Simulation summary

With r2SCAN, we obtain for SrAg₂Si₂ (I4/mmm) a shortest Si–Si bond length of 2.33 Å, a shortest Ag–Si bond length of 2.64 Å and a shortest Sr–Si bond length of 3.31 Å.
With r2SCAN+rVV10, we obtain for C₉H₆O₄Zn (P2₁/c) a shortest H–C bond length of 1.08 Å, a shortest C–O bond length of 1.26 Å, a shortest C–C bond length of 1.39 Å and a shortest Zn–O bond length of 1.91 Å.
With r2SCAN, we obtain for TlAgCaF₆ (P4₂nm) a shortest Tl–F bond length of 2.17 Å, a shortest Ca–F bond length of 2.24 Å and a shortest Ag–F bond length of 2.37 Å.
Calculations on Ba₂Pt₄In₃Sb (P4̄m2) with r2SCAN yield a shortest Pt–In bond length of 2.72 Å, a shortest Pt–Sb bond length of 2.72 Å and a shortest Ba–Pt bond length of 3.48 Å.
Calculations on Na₃TlO₂ (Pnma) with r2SCAN yield a shortest Na–O bond length of 2.28 Å and a shortest Tl–O bond length of 2.32 Å.
Calculations on HgScBr₃ (R3̄) with r2SCAN+rVV10 yield a shortest Sc–Br bond length of 2.64 Å and a shortest Hg–Br bond length of 3.74 Å.
With r2SCAN, we obtain for Sc₃PtZn₂ (P3̄m1) a shortest Sc–Zn bond length of 2.83 Å and a shortest Sc–Pt bond length of 2.85 Å.
Calculations on Mg2RhIr (Fm-3m) with r2SCAN yield a shortest Mg–Ir bond length of 2.68 Å and a shortest Mg–Rh bond length of 2.68 Å.
With r2SCAN+rVV10, we obtain for Ba₃Cu₂Zn₂As₄ (P3̄m1) a shortest Cu–As bond length of 2.48 Å, a shortest Zn–As bond length of 2.57 Å and a shortest Ba–As bond length of 3.27 Å.
With r2SCAN+U+rVV10, we obtain for K2LiMnCl6 (P-3m1) a shortest Mn–Cl bond length of 2.40 Å, a shortest Li–Cl bond length of 2.49 Å and a shortest K–Cl bond length of 3.38 Å.
Calculations on Ba₃Au₂As₄ (C2/m) with r2SCAN+rVV10 yield a shortest Au–As bond length of 2.54 Å, a shortest As–As bond length of 2.56 Å and a shortest Ba–As bond length of 3.33 Å.
With r2SCAN, we obtain for LaMgCu₂ (Pmmn) a shortest Mg–Cu bond length of 2.71 Å and a shortest La–Cu bond length of 2.87 Å.
With r2SCAN, we obtain for Rh₂Cu₂Zn₃ (R3̄m) a shortest Cu–Zn bond length of 2.52 Å and a shortest Rh–Zn bond length of 2.54 Å.
Calculations on La12Ni5Ga (Immm) with r2SCAN yield a shortest Ni–Ni bond length of 2.69 Å, a shortest La–Ni bond length of 2.77 Å and a shortest La–Ga bond length of 3.47 Å.
With r2SCAN, we obtain for CrRh9Pt2 (P4/mmm) a shortest Cr–Rh bond length of 2.66 Å, a shortest Rh–Rh bond length of 2.66 Å and a shortest Rh–Pt bond length of 2.69 Å.
With r2SCAN, we obtain for TaIrGa (P6̄m2) a shortest Ir–Ga bond length of 2.49 Å and a shortest Ta–Ta bond length of 2.84 Å.